formula; functional; remark; ETS − EIS, with the adsorbed reactant as initial state [eV]
elementary step CH₂CH₂C(O)CHCCCH* + * → CH₂CH₂CO* + CHCCCH* on Ir(100); rev-vdW-DF2; "this method missed its lab check; close to its periodic image, so may depend on the cell's size; the barrier may be too low, as DFT didn't follow the whole path"; 0.72